DFT results

- Na2Cu3(SeO3)4·4H2O (space group #14): DFT (r2SCAN) m_h at 19° to the (100) plane normal 22 m0, hole effective mass at 19 degrees from the crystallographic c direction 43 m0
- Sc3CF3 (space group #148): r²SCAN+rVV10 G 42.8 GPa, Young's modulus E 109 GPa, Poisson's ratio σ 0.27, density ρ 3.71 g/cm^3, inverse volume compressibility 51.8 GPa, universal elastic anisotropy (A_U) 6.3
- MoPt2 (space group #139): DFT (r2SCAN) dip position in the reflection spectrum 450 nm, reflectivity at the dip wavelength 57 %
- KUSi2O7 (space group #127): r²SCAN+U m_e* 4.00 m0
- V2WMn (space group #123): DFT (r2SCAN) maximum ρλ over the transport axes 31.6 ×10⁻¹⁶ Ω m²
- Au4Ga2Sn5 (space group C2/m): DFT (r2SCAN) gallium electric field gradient (V_zz) -2.96 ×10²¹ V/m², asymmetry parameter of the electric field gradient at Ga 0.65, absolute value of eQV_zz/h at the gallium nucleus 12.3 MHz, highest ν_NQR(Ga) 6.55 MHz
- Ca4MgAu5 (space group P4/mmm): DFT (r2SCAN) Im ε_inter at ħω = 0.5 eV 27, Im ε_inter at ħω = 0.75 eV 14, Im ε_inter at ħω = 1 eV 9.2, Im ε_inter at ħω = 1.25 eV 8.6, Im ε_inter at ħω = 1.5 eV 5.8, Im ε_inter at ħω = 2 eV 9.7
- CaAg10Zn2 (space group #69): DFT (r2SCAN) Ag 4d electron count per atom (filled states) 9.9, occupied Ag 4d band center relative to the Fermi level -4.91 eV, Zn 3d electron count per atom (filled states) 10, occupied Zn 3d band center relative to the Fermi level -7.69 eV